Computed values

Within MS-B86bl, a neutral cadmium vacancy defect (site 3 of 3) in Pb$_4$Cd$_3$S$_5$Te$_2$ in #1 (28-atom cell, chemical potentials of the pure elements) (remark: doubtful: it includes the strain energy of another functional's geometry) is found to have a formation energy of 1.6 eV.

Within HSE06, a neutral aluminum vacancy defect in Ga$_3$AlP$_2$Sb$_2$ in #38 (32-atom cell, chemical potentials of the pure elements) (remark: doubtful: it includes the strain energy of another functional's geometry) is found to have a formation energy of 3.2 eV.

A neutral palladium vacancy defect in intermetallic Sc$_3$PdAg$_2$ in #123 (24-atom cell, chemical potentials of the pure elements) was studied in AM05 (remark: doubtful: it includes the strain energy of another functional's geometry), where its formation energy equals 2.5 eV.

Within PET-OMat-S (machine-learned potential), a neutral indium vacancy defect (site 2 of 2) in In$_3$Al$_2$N$_5$ (indium aluminum nitride) in #44 (30-atom cell, chemical potentials of the pure elements) is found to have a formation energy of 5.9 eV.

Within PBEsol, a neutral iron vacancy defect in FeNi$_3$S$_4$ (iron nickel sulfide) in #215 (32-atom cell, chemical potentials of the pure elements) is found to have a formation energy of 2.1 eV.

A neutral zirconium vacancy defect in a sheet of Zr$_2$TaS$_6$ (zirconium tantalum sulfide) (27-atom cell, chemical potentials of the pure elements) was studied in PET-MAD-S 1.6 (machine-learned potential), where its formation energy equals 6.6 eV.

Within HSE06, a neutral Au vacancy in Au4Zn3In in P4/mmm (32-atom cell, from the pure elements) (remark: doubtful: it includes the strain energy of another functional's geometry) is found to have a formation energy of 0.4 eV.

A neutral Zn vacancy (next to 3 S and 1 Se) in CdZn2S2Se in R3m (24-atom cell, from the pure elements) was studied in LDA, where its formation energy equals 3.2 eV.

Within r2SCAN+rVV10, a neutral K interstitial in K5PdO2Br in P4/mmm (36-atom cell, from the pure elements) is found to have a formation energy of 0.7 eV.

Within PBEsol, a neutral Ga vacancy (site 1 of 3) in Y2Ir3PdGa4 in P-4m2 (30-atom cell, from the pure elements) is found to have a formation energy of 1.5 eV.

Within HSE06, a neutral silver vacancy defect in intermetallic IrAgCu$_6$ in #123 (32-atom cell, chemical potentials of the pure elements) (remark: doubtful: it includes the strain energy of another functional's geometry) is found to have a formation energy of 1.3 eV.

Neutral zinc on the gold site (4-fold site) in intermetallic La$_2$RhAu$_3$Zn$_4$ in #115 (30-atom cell, chemical potentials of the pure elements) was studied in HSE06 (remark: doubtful: it includes the strain energy of another functional's geometry), where its formation energy equals 0.5 eV.

The neutral oxygen interstitial in intermetallic AuAg$_{12}$Sn$_6$ in #148 (38-atom cell, chemical potentials of the pure elements) was studied in SevenNet-l3i5 (machine-learned potential), where its formation energy equals -0.1 eV.

A neutral Al vacancy (site 2 of 2) in VAl4O7 in Cmcm (48-atom cell, from the pure elements) was studied in r2SCAN+D3(BJ), where its formation energy equals 4.6 eV.

Neutral calcium on the lanthanum site in intermetallic CaLa$_2$Zn in #71 (36-atom cell, chemical potentials of the pure elements) was studied in r2SCAN, where its formation energy equals 0.3 eV.

Neutral germanium on the tin site (site 1 of 6) in Sn$_3$Ge$_4$ (tin germanide) in #8 (42-site supercell, μ_Sn at the Sn-rich limit) was studied in HSE06 (remark: doubtful: it includes the strain energy of another functional's geometry), where its formation energy equals -0.1 eV.

Within r2SCAN+SOC, a neutral Hf-on-Nb antisite in TiHf2NbC4 in P2/m (32-atom cell, from the pure elements) (remark: doubtful: it includes the strain energy of another functional's geometry) is found to have a formation energy of -0.6 eV.

Within rVV10, a neutral niobium interstitial in K$_2$NbCl$_6$ (potassium niobium chloride) in #164 (27-atom cell, chemical potentials of the pure elements) is found to have a formation energy of 0.5 eV.

A neutral gallium vacancy defect (site 4 of 4) in intermetallic Sc$_2$ZrGa$_9$ in #123 (24-atom cell, chemical potentials of the pure elements) was studied in HSE06 (remark: doubtful: it includes the strain energy of another functional's geometry), where its formation energy equals 0.4 eV.

A neutral F vacancy (site 3 of 3) in Mg2AgF5 in Cmcm (48-atom cell, from the pure elements) was studied in r2SCAN, where its formation energy equals 5.3 eV.

Within r2SCAN, a neutral silver vacancy defect (site 1 of 3) in intermetallic Pt$_3$Ag$_5$ in #123 (32-site supercell, μ_Pt at the Pt-rich limit) is found to have a formation energy of 0.7 eV.

The neutral lithium interstitial in SiGe in #59 (32-site supercell, μ_Ge at the Ge-rich limit) was studied in r2SCAN, where its formation energy equals 0.3 eV.

A neutral aluminum vacancy defect (12-fold site) in intermetallic YRhAl$_5$ in #123 (56-atom cell, chemical potentials of the pure elements) was studied in PBEsol (remark: doubtful), where its formation energy equals 2.2 eV.

A neutral oxygen vacancy defect (next to 1 Hf and 1 Mo) in Ba$_3$Hf$_2$MoO$_9$ (barium hafnium molybdenum oxide) in #164 (30-atom cell, chemical potentials of the pure elements) was studied in SCAN+rVV10 (remark: doubtful: it includes the strain energy of another functional's geometry), where its formation energy equals 6.3 eV.